## pristine (0001) facet of α-phase Al2O3, I atom (bonded to Ti) of intact adsorbed TiI4, adsorbed at an areal density of 0.73/nm²
r2SCAN+rVV10 results
remark: partly dissociated, with a bond stretched by over 18%; at best metastable, as a reacted form is lower
bond length I-Ti: 2.73 Å
height above the adsorbate-free surface's top heavy atom: 2.8 Å